compound; space group; theory; static dielectric constant
MgIn2HfO6 (magnesium indium hafnium oxide); R3, #146; r2SCAN+D3(BJ); 13